DFT results

formula & case & functional & remark & net energy change of the relaxed slab plus any departed species at rest, relative to the pristine slab and the free projectile [eV] \\
\hline
initially bare Si(100), with buckled dimers (p(2×2)), after adding 13.5 F per nm² & one impact of a neutral 25 eV He atom, incident along the normal, on a line that passes 0.72 Å from F 1.0 Å above the top and 1.81 Å from Si 0.2 Å below the top, slab at 0 K & r2SCAN+rVV10 on r2SCAN geometries & not checked against measurements; one trajectory, not a mean; too near zero to tell its sign & 0.17 \\